Q: What does DFT-r2SCAN give for one Ar atom captured by the Ti monovacancy in Ti2AlC [P63/mmc, No. 194] (Ar coordinated by 5 Ti and 7 Al, one Al displaced from its lattice site onto the Ti sublattice)?
A: The shortest Ar-Ti distance is 2.59 Å, the shortest Ar-Al distance is 3.30 Å and the distance of Ar from the nearest ideal Al site (a vacated one) is 0.43 Å.